Compound; System; Functional; Remark; Silicon 2p3/2 ionisation energy referred to the adsorbate-free surface's vacuum level after calibration against a single measured line [eV]; Si 2p3/2 binding energy shift relative to the substrate peak [eV]
chlorine-passivated Si(100)-2×1 surface with a single Cl on every dimer atom; "surface Si atom (bonded to 3 Si, and to N of the adsorbate; 1.7 Å below the adsorbate-free surface's top heavy atom) beside reacted Zr(NMe2)4 (split into C6H18ClN3Zr (with Cl from the slab, with no bond to the surface) and C2H6N (on Si)), coverage = 0.85/nm2"; HSE06 ΔSCF on r2SCAN+rVV10 geometries; "its lab check passed, but had no case like this; other products may be lower"; 105.86; 0.79